DFT results

Task: estimate the r2SCAN result for Cu8Ga2Al (C2/m).
Answer: Bader partial charge averaged over Cu sites -0.25 e, Bader partial charge averaged over Ga sites 0.19 e and Bader partial charge averaged over Al sites 1.63 e